Computed values

At the DFT-HSE06 level, a defect pair of oxygen in an interstitial position and a scandium-on-silicon substitution in 4H-carborundum (ground-state structure at each charge state q) (remark: not checked against measurements) shows an ε(0/-1) − E_VBM at ΔV/V = -1.5% (hydrostatic) of 1.166 eV, an ε(0/-1) − E_VBM at ΔV/V = +1.5% (hydrostatic) of 1.150 eV, a (0/-1) charge transition level above the VBM at -2% biaxial strain in the (001) plane of 1.077 eV, a (0/-1) charge transition level above the VBM at +2% biaxial strain in the (001) plane of 1.083 eV, a CTL (0/-1) from the valence band edge at -1% strain, [100] uniaxial loading, most favourable orientation of 1.075 eV and a CTL (0/-1) from the valence band edge at +1% strain, [100] uniaxial loading, most favourable orientation of 1.118 eV.
At the DFT-HSE06 level, a defect pair of an oxygen self-interstitial and an yttrium-on-lanthanum substitution in hexagonal lanthanum(III) oxide (ground-state structure at each charge state q) (remark: not checked against measurements) shows an ε(0/-2) − E_VBM at ΔV/V = -1.5% (hydrostatic) of 2.379 eV, an ε(0/-2) − E_VBM at ΔV/V = +1.5% (hydrostatic) of 2.262 eV, a (0/-2) charge transition level above the VBM at -2% biaxial strain in the (001) plane of 2.357 eV, a (0/-2) charge transition level above the VBM at +2% biaxial strain in the (001) plane of 2.167 eV, a CTL (0/-2) from the valence band edge at -1% strain, [100] uniaxial loading, most favourable orientation of 2.299 eV and a CTL (0/-2) from the valence band edge at +1% strain, [100] uniaxial loading, most favourable orientation of 2.310 eV.
According to DFT-HSE06, a defect pair of a fluorine-on-oxygen substitution and a fluorine-on-oxygen substitution in theta-aluminium oxide (ground-state structure at each charge state q) (remark: the pair may not be bound; not checked against measurements) has an ε(+2/0) − E_VBM at ΔV/V = -1.5% (hydrostatic) of 5.338 eV, an ε(+2/0) − E_VBM at ΔV/V = +1.5% (hydrostatic) of 5.297 eV, a (+2/0) charge transition level above the VBM at -2% biaxial strain in the (001) plane of 5.360 eV, a (+2/0) charge transition level above the VBM at +2% biaxial strain in the (001) plane of 5.272 eV, a CTL (+2/0) referenced to the valence band edge at -1% strain, uniaxial loading along [100] of 5.338 eV and a CTL (+2/0) referenced to the valence band edge at +1% strain, uniaxial loading along [100] of 5.301 eV.
At the DFT-HSE06 level, a defect pair of a tin-on-gallium substitution and a manganese-on-gallium substitution in gallium(III) nitride (GaN) (ground-state structure at each charge state q) (remark: a doubtful electronic state; not checked against measurements) shows an ε(+1/0) − E_VBM at ΔV/V = -1.5% (hydrostatic) of 1.293 eV, an ε(+1/0) − E_VBM at ΔV/V = +1.5% (hydrostatic) of 1.198 eV, a (+1/0) charge transition level above the VBM at +2% biaxial strain in the (001) plane of 1.170 eV, a CTL (+1/0) from the valence band edge at -1% strain, [100] uniaxial loading, most favourable orientation of 1.210 eV and a CTL (+1/0) from the valence band edge at +1% strain, [100] uniaxial loading, most favourable orientation of 1.238 eV.